Computed values

- Ag₅PS₄ (space group Cmc2₁, No. 36): MACE-MPA-0 (machine-learned potential) minimum optical phonon frequency ω_min at the Γ point (imaginary modes negative) 18.62 1/cm